First-principles data

Task: estimate the rVV10 result for the point defect Ge_{Sn} in SnB2O3F2 (space group P31m) (1 out of 8).
Answer: energy of substitution 0.68 eV

Task: estimate the PET-OMAD-S (machine-learned potential) result for CsCdBr2Cl (space group P4/mmm).
Answer: mean atomic volume 31.4 Å3/atom

Q: What does PBEsol give for the (110) surface plane of V3AsN (space group Cmcm) (5.9-Å-thick slab)?
A: The calculated band gap is 0.00 eV.
Experimentally, bulk V3AsN (filled Re3B type, Cmcm) has a band gap of 0 eV (a metal, no gap).

Q: What does HSE06 give for PdPt11Te6 (space group P1) (two solute atoms near each other)?
A: The density of states within about 0.4 eV of the Fermi energy is 0.372 states/eV per atom.